Simulation summary

trigonal Sc2YAlN4 [P3m1, #156], with the lattice vectors of Sc2InAlN4; HSE06+BSE; binding energy of the lowest direct exciton 0.350 eV; energy of the lowest bright exciton 3.622 eV; refractive index at 589 nm with excitons 2.605
MnTiF6 [Fm-3m]; HSE06+BSE; binding energy of the lowest direct exciton 1.601 eV